Al(111) grown on Na2HgO2(001) / r²SCAN+rVV10 / minimum interfacial distance: 1.79 Å / interface dipole barrier: 1.51 eV
Ag(111) grown on ZnCN2(110) / r²SCAN+rVV10 / minimum interfacial distance: 2.31 Å / interface dipole barrier: -0.823 eV
bcc W(110) grown on HfSiO4(101) / r²SCAN+rVV10 / minimum interfacial distance: 2.22 Å / interface dipole barrier: 1.98 eV
HfGe2(010) grown on Cd2GeAs4(001) / r²SCAN+rVV10 / minimum interfacial distance: 2.72 Å / interface dipole barrier: 0.100 eV